Calculated properties

| compound | system | method | remark | harmonic frequency ω [cm-1] |
|---|---|---|---|---|
| amorphous SiO2 surface with 4.1 OH groups per nm² | band of the O-H stretch of weakly hydrogen-bonded OH bonded to Si (mixed with the O-H stretch of hydrogen-bonded OH bonded to Si; one mode per cell) at the reacting site before the step O-H* + O-Si(nPr)Cl2* → (O)2Si(nPr)Cl* + HCl (earlier: Si(nPr)Cl3 binds at O-H and loses Cl as HCl), cell area 1.5 nm² | PBEsol | such values missed their lab check in r2SCAN+rVV10; one small patch, and a learned potential made the glass | 3540 |